Calculated properties

Within rev-vdW-DF2 on r2SCAN+rVV10 geometries, free-standing h-BN monolayer with one B vacancy and one Cr adatom, at 2% biaxial tensile strain (remark: the same calculation in r2SCAN+rVV10 missed its lab check) is found to have a binding energy (at its deepest site, against the free atom, positive if bound) of 9.46 eV and an energy relative to the free atom (at the transition state for passing through) of -8.36 eV.
A Ga_{Hf} center in ordered Hf0.5Zr0.5O2 (#7) (spin magnetic moments of 1 and 0 μB in charge states -2 and -3, respectively) was studied in HISS (remark: one charge is never the lowest (negative U); the same atoms are lower as another defect; the host also self-traps holes; such values missed their lab check), where its vertical emission energy if radiative (hole capture at charge -3) equals 4.39 eV.